Crystal	Space group	Method	Computed E_g [eV]
Cs4Sb2O5	Cm	HSE06+D3	3.80
Hf5CoSb2	I4/mcm	r2SCAN	0.00